1. gas-phase ion-pair dissociation e⁻ + Ge(SiCl3)Cl3 → Ge(SiCl3)Cl2⁺ + Cl⁻ + e⁻: r2SCAN-D4//ωB97X-D3(BJ) (remark: not checked against measurements) thermochemical onset at 0 K 7.99 eV
2. gas-phase ion-pair formation e⁻ + GaCl(OMe) → Ga(OMe)⁺ + Cl⁻ + e⁻: B2GP-PLYP-D3(BJ)//ωB97X-D3(BJ) (remark: not checked against measurements) thermochemical onset at 0 K 7.68 eV
3. reaction FeI(CO)(g) + e⁻ → FeI⁺(g) + CO(g) + 2e⁻: CCSD(T)//ωB97X-D3(BJ) (remark: not checked against measurements) thermochemical onset at 0 K 9.38 eV
4. gas-phase dissociative electron attachment e⁻ + Si(tBu)Cl3 → Si(tBu)Cl2 + Cl⁻: B2GP-PLYP-D3(BJ)//ωB97X-D3(BJ) (remark: not checked against measurements) thermochemical onset at 0 K 1.23 eV